First-principles data

H-free amorphous silicon oxycarbide with 9 at.% C (Si42C10O64 model), reaction Si-O + CH3OH → Si-OCH3 + H-O of one molecule with one Si-O bond, single typical site: bond length 1.63 Å, Si under attack with 4 O neighbors, departing O with 2 Si neighbors and a bond angle of 134°
functional: PBE0-D3(BJ) on r²SCAN+rVV10 geometries
remark: the glass is a bond-switching model
computed band gap at Γ of the host cell before the molecule is added: 7.16 eV
computed Eg (supercell, Γ, pre-reaction complex): 6.58 eV
computed E_LUMO − E_HOMO at Γ for the TS cell: 7.20 eV
computed Γ–Γ gap of the periodic cell in the product configuration: 6.86 eV